Calculated properties

Task: estimate the transition-state theory on HSE06-D3(BJ)//r2SCAN+rVV10 result for the reaction [C2H2N3]H* + MoCl5 → [C2H2N3]MoCl4* + HCl at a full inhibitor layer of 1,2,4-triazole (bound by triazole + OH* → C2H2N3* + H2O; 2.7 per nm²) on a-Al2O3 slab with 7.2 surface OH per nm² (A = 1.11 nm², P = 10 Pa) (remark: not checked against measurements; one patch of a glass that a learned potential made; the slab has a lower form; with estimated vibrations).
Answer: log10 of the net rate per site in s⁻¹, ignoring competing reactions (250 °C) -15.6, log10 of the net rate per site in s⁻¹, ignoring competing reactions (400 °C) -9.9 and log10 of the net rate per site in s⁻¹, ignoring competing reactions (550 °C) -8.1

Task: estimate the r2SCAN+rVV10 result for one Au atom on free-standing monolayer 1H-WSe2 with a vacancy of one W and three of its Se neighbours (cut from the upper face) (where it lands from above, in a periodic sheet of 77 atoms).
Answer: highest filled level relative to the vacuum (on the atom's side) -4.98 eV and lowest empty level relative to the vacuum (on the atom's side) -4.65 eV

Task: estimate the harmonic transition-state theory on rev-vdW-DF2 result for the surface reaction CH3C_ads → CH3_ads + C_ads at the Si-terminated (10-12) surface of TaSi2 (remark: this method missed its lab check on barriers; the surface itself rearranges).
Answer: log10 of the forward rate constant in s⁻¹ (200 °C) -7.4, log10 of the forward rate constant in s⁻¹ (300 °C) -3.7, log10 of the forward rate constant in s⁻¹ (400 °C) -1.1 and log10 of the backward rate constant in s⁻¹ (300 °C, per site at unit coverages) 0.6

Q: What does r2SCAN + spin-orbit coupling + Boltzmann transport with a constant mean free path give for Ba3Ga2Al3 in P63/mmc (r2SCAN structure) (remark: not checked against measurements)?
A: The transverse orbital magnetoresistance Δρ/ρ (averaged over three axes, with field times mean free path at 100 T nm) is 2.0 %, the transverse orbital magnetoresistance Δρ/ρ (averaged over three axes, with field times mean free path at 1000 T nm) is 50 %, the longitudinal orbital magnetoresistance Δρ/ρ (averaged over three axes, with field times mean free path at 100 T nm) is 0.82 % and the longitudinal orbital magnetoresistance Δρ/ρ (averaged over three axes, with field times mean free path at 1000 T nm) is 13 %.

Task: estimate the CCSD(T)//ωB97X-D3(BJ) result for the unimolecular decomposition of HfCl3(OSiH3)(g) to HfCl2(OSiH3)(g) and Cl(g) (remark: not checked against measurements).
Answer: bond dissociation energy at 0 K 5.26 eV

Q: What does ωB97M-V without VV10//ωB97X-D3(BJ) give for gaseous 2-C4F6 (name: hexafluoro-2-butyne)?
A: The dipole moment is 0.01 D and the mean static electronic polarizability is 7.97 Å³.

Q: What does scalar-relativistic r2SCAN give for the Rb–Ta pair (neutral atoms, isolated) (lowest-energy state found, separate α and β spatial orbitals)?
A: The expectation value of S² (0.8 Å apart) is 2.01, the expectation value of S² (0.9 Å apart) is 2.01, the expectation value of S² (1 Å apart) is 2.01, the expectation value of S² (1.1 Å apart) is 0.00, the expectation value of S² (1.2 Å apart) is 0.00 and the expectation value of S² (1.3 Å apart) is 6.02.

Task: estimate the DFT-PBEsol result for monoclinic (P21/c) ZrO2 with Ti on 25% of the cation sites (stress-free, one quasi-random Zr24Ti8O64 cell).
Answer: mean static permittivity (at fixed strain) 24.6, lowest principal static permittivity (at fixed strain) 18.7, middle principal static permittivity (at fixed strain) 25.2 and highest principal static permittivity (at fixed strain) 29.9

Q: What does transition-state theory on optB88-vdW//r2SCAN+rVV10 give for butanethiol adsorbed on silicon (100) surface, 2×1 dimer reconstruction, with one chlorine atom on each dimer atom (in-plane cell area 1.18 nm²) (remark: not checked against measurements)?
A: The log10 of the rate constant of molecular desorption in s⁻¹ (150 °C) is 12.2 and the log10 of the rate constant of molecular desorption in s⁻¹ (250 °C) is 13.0.

Task: estimate the ωB97M-V//ωB97X-D3(BJ) result for gaseous PH2(OEt) (name: ethoxyphosphine).
Answer: change in the cation's energy on relaxing from the neutral's geometry -1.12 eV

Q: What does ωB97M-V//r2SCAN+rVV10 give for 3-hexyne adsorbed on amorphous HfO2 with 6.7 OH per nm² (molecularly adsorbed at 0.84 per nm²) (remark: not checked against measurements; one small patch, and a learned potential made the glass)?
A: The adsorption energy (negative if bound) is -1.08 eV.

Q: What does harmonic transition-state theory on r2SCAN+rVV10//rev-vdW-DF2 give for Ir(CO)2 dissociation into Ir(CO) and CO on the Si-terminated (011) surface of IrSi (lattice axes b < a < c) (remark: the same calculation in rev-vdW-DF2 missed its lab check on barriers; the barrier may be too low, as DFT didn't follow the whole path)?
A: The log10 of the forward rate constant in s⁻¹ (200 °C) is -2.9, the log10 of the forward rate constant in s⁻¹ (300 °C) is -0.3, the log10 of the forward rate constant in s⁻¹ (400 °C) is 1.6 and the log10 of the backward rate constant in s⁻¹ (300 °C, per site at unit coverages) is 5.6.

Task: estimate the rev-vdW-DF2 result for the reaction Mo(cyclo[CCHCHCHCH])(Cp)* → Mo(Cp)* + cyclo[CCHCHCHCH]* on Mo(111) (remark: this method puts whole depositions too far uphill).
Answer: reaction energy (each species adsorbed separately) -0.47 eV

Q: What does DFT-r2SCAN give for a Ga atom (neighbours O at 1.88, 1.89, 1.94 and 2.30 Å; H at 1.66 Å; nearest metal Zn at 2.96 Å; 1.66 Å from the defect) at an O vacancy holding one H (charge 0; as H on metal; the missing O was bonded to 2 Ga and 1 Zn; nearest metals Zn at 1.9 Å, Ga at 2.0 Å, Ga at 2.0 Å, Zn at 2.5 Å and Ga at 3.3 Å) in a-GaZnO (Ga:Zn = 1:2) (remark: not checked against measurements; a learned potential made the glass; it may ionize in a larger cell; this method's Ga and In couplings were 30 to 70% too small in two measured radicals; the isotropic part lacks core polarization; this form is never the stable one in HSE06)?
A: The isotropic ⁶⁹Ga hyperfine coupling is 422 MHz, the principal ⁶⁹Ga hyperfine value (smallest in size) is 409 MHz, the principal ⁶⁹Ga hyperfine value (middle in size) is 410 MHz and the principal ⁶⁹Ga hyperfine value (largest in size) is 446 MHz.

Q: What does rev-vdW-DF2 give for SiH2I adsorbed on Si-terminated CoSi2(111) (remark: this method missed its lab check)?
A: The formation energy (against SiH4(g), HI(g) and H2(g)) is -1.80 eV.

Q: What does ωB97X-D3(BJ) give for gaseous AlCl3(AsH3)⁻ (doublet, anion of: (arsine)trichloroaluminium)?
A: The Hirshfeld charge on the Al atom is 0.28 e, the Hirshfeld charge on each Cl atom is -0.33 e, the Hirshfeld charge on the arsine ligand is -0.29 e, the Hirshfeld spin population on the Al atom is 0.20, the Hirshfeld spin population on each Cl atom is 0.02 and the Hirshfeld spin population on the arsine ligand is 0.71.

Q: What does transition-state theory on optB88-vdW//r2SCAN+rVV10 give for the reaction TiCl4 → TiCl3* + Cl* (with one of the surface's OH pulled off it and onto the Ti, so that the unit has no bond to the surface) on Cu2O(100) with 5.6 bridging OH per nm² (a model of copper's native oxide) (1.43 nm² cell, gas at 10 Pa) (remark: r2SCAN+rVV10 missed its lab check on sticking probabilities; a product has no bond to the surface, and might desorb; includes a rearrangement of the surface; the product can fall back, so it assumes a further step that takes 1 s)?
A: The log10 of the net rate per site in s⁻¹, ignoring competing reactions (150 °C) is 4.3, the log10 of the net rate per site in s⁻¹, ignoring competing reactions (250 °C) is 2.8, the log10 of the net rate per site in s⁻¹, ignoring competing reactions (350 °C) is 0.4 and the log10 of the net rate per site in s⁻¹, ignoring competing reactions (450 °C) is -1.3.

Q: What does r2SCAN ΔSCF on r2SCAN+rVV10 geometries give for a C atom (in C2H6N; bonded to 3 H and N; one of 2 alike) of the adsorbed product of the step SiMe3(NMe2) → SiMe3* + NMe2* on clean rutile-TiO2(110) slab (surface concentration Γ = 0.87 nm⁻²) (remark: not checked against measurements; the product may have lower forms)?
A: The core-level C 1s binding-energy shift (relative to C bonded to 3 H and N in gaseous SiMe3(NMe2)) is -0.09 eV, the initial-state part of the C 1s shift (relative to C bonded to 3 H and N in gaseous SiMe3(NMe2)) is 1.44 eV and the final-state (screening) part of the C 1s shift (relative to C bonded to 3 H and N in gaseous SiMe3(NMe2)) is -1.53 eV.

Task: estimate the ωB97M-V//ωB97X-D3(BJ) result for Cl⁺ fragment ion production via e⁻ + WCl4(OH) → WCl3(OH) + Cl⁺ + 2e⁻ in the gas phase (remark: not checked against measurements).
Answer: thermochemical threshold energy at 0 K 16.07 eV

Task: estimate the transition-state theory on r2SCAN+rVV10 result for 3-hexyne adsorbed on methylated a-SiO2 representing SiOCH, with surface densities of 2.8 nm⁻² for Si-CH3 and 1.4 nm⁻² for OH (in-plane cell area 1.45 nm²) (remark: not checked against measurements; one patch of a glass that a learned potential made; the slab may have a lower form).
Answer: Arrhenius activation energy of molecular desorption (250 °C) 0.65 eV, log10 of the prefactor of molecular desorption in s⁻¹ (250 °C) 16.6, log10 of the rate constant of molecular desorption in s⁻¹ (150 °C) 8.8, log10 of the rate constant of molecular desorption in s⁻¹ (250 °C) 10.3, log10 of the rate constant of molecular desorption in s⁻¹ (350 °C) 11.3 and log10 of the rate constant of molecular desorption in s⁻¹ (450 °C) 12.0

Task: estimate the DD-r2SCAN result for an oxygen self-interstitial in rutile SnO2 (minimum-energy configuration at every charge state) (remark: not checked against measurements).
Answer: lowest principal value of the elastic dipole (positive if it expands the crystal) (charge 0) 0.4 eV, middle principal value of the elastic dipole (positive if it expands the crystal) (charge 0) 12.3 eV and highest principal value of the elastic dipole (positive if it expands the crystal) (charge 0) 14.3 eV

Q: What does collision theory for hard spheres 5 Å across give for the gas-phase ligand-exchange reaction Nb(CH3O)5 + AlH3 → NbH(CH3O)4 + AlH2(CH3O) (remark: not checked against measurements; no saddle was found, and the real rate may be far lower; the pair may be trapped as a complex)?
A: The log10 of an upper bound on the rate constant in cm³ molecule⁻¹ s⁻¹ (100 °C, high-pressure limit) is -9.4, the log10 of an upper bound on the rate constant in cm³ molecule⁻¹ s⁻¹ (200 °C, high-pressure limit) is -9.3, the log10 of an upper bound on the rate constant in cm³ molecule⁻¹ s⁻¹ (300 °C, high-pressure limit) is -9.3 and the log10 of an upper bound on the rate constant in cm³ molecule⁻¹ s⁻¹ (400 °C, high-pressure limit) is -9.2.

Task: estimate the r2SCAN with a full core hole result for an O atom (neighbours Ga at 1.88 Å (which has 4 O), Ga at 1.90 Å (4 O), In at 2.24 Å (5 O), Zn at 2.45 Å (5 O)) in amorphous InGaZnO4 (cooled at 3 K/ps) (defect-free, quenched sample 1, 1 eV broadening, energy scale calibrated to ZnO's measured peak) (remark: such values missed their lab check; a learned potential made the glass).
Answer: onset of the O K-edge absorption (where the cross-section reaches 0.25 Mb) 532.43 eV, centroid of the O K-edge absorption (over 528 to 548 eV) 538.61 eV, peak energy of the O K-edge absorption (1st of 2 peaks) 534.0 eV and peak energy of the O K-edge absorption (2nd of 2 peaks) 542.6 eV

Q: What does scalar-relativistic r2SCAN give for the K–Pb pair (neutral atoms, isolated) (lowest-energy state found, μ > 0 for Pb(δ+) polarity)?
A: The dipole moment (0.7 Å apart) is -2.26 D, the dipole moment (0.8 Å apart) is -1.46 D, the dipole moment (0.9 Å apart) is -2.86 D, the dipole moment (1 Å apart) is -3.72 D, the dipole moment (1.1 Å apart) is -4.72 D and the dipole moment (1.2 Å apart) is -5.60 D.